r2SCAN predicts that a neutral Sn vacancy in PMCA copper zinc tin sulfide (32-atom cell, from the pure elements) has a formation energy E_f of 3.40 eV.
r2SCAN predicts that a neutral Ti vacancy (site 2 of 2) in Ti6C5O [C2/m] (36-atom cell, from the pure elements) has a formation energy E_f of 6.74 eV.
PET-MAD-S 1.6 (machine-learned potential) gives neutral H at an interstitial site in Zr2Cu2Ga3 intermetallic [P2_1/m] (28-atom cell, from the pure elements) a formation energy E_f of 0.16 eV.
r2SCAN predicts that a neutral Sc vacancy (11-fold site) in scandium tin germanide (Sc6Sn2Ge) [P31m] (27-atom cell, from the pure elements) has a formation energy E_f of 2.27 eV.
r2SCAN+rVV10 predicts that a neutral native Mn interstitial in titanium manganese telluride (Ti2MnTe6) [P-3m1] (36-atom cell, from the pure elements) (remark: doubtful: it includes the strain energy of another functional's geometry) has a formation energy E_f of -0.49 eV.
LDA predicts that a neutral V vacancy in VGe2 [I4/mmm] (27-atom cell, V-rich) (remark: doubtful: it includes the strain energy of another functional's geometry) has a formation energy E_f of 2.95 eV.
PET-OMat-S (machine-learned potential) predicts that a neutral Fe vacancy in La2Fe2GeSi [P4mm] (24-atom cell, from the pure elements) has a formation energy E_f of 0.99 eV.
r2SCAN+D4 predicts that a neutral Au antisite on the In site in SrAu4ZnIn intermetallic [I-4m2] (28-atom cell, from the pure elements) has a formation energy E_f of 0.25 eV.
optB88-vdW gives a neutral Se vacancy in Pd2SeS3 [Pc] (24-atom cell, from the pure elements) a formation energy E_f of 1.83 eV.
PBEsol predicts that a neutral I-on-Tl antisite in TlIO3 [R3m] (45-atom cell, from the pure elements) has a formation energy E_f of 3.17 eV.
HSE06 gives a neutral C antisite on the N site in ZrMo3C2N2 [C2/m] (32-atom cell, from the pure elements) (remark: doubtful: it includes the strain energy of another functional's geometry) a formation energy E_f of 1.71 eV.
LDA gives a neutral Al vacancy (site 1 of 2) in defect chalcopyrite cadmium thioaluminate [I-4] (35-atom cell, from the pure elements) (remark: doubtful: it includes the strain energy of another functional's geometry) a formation energy E_f of 5.85 eV.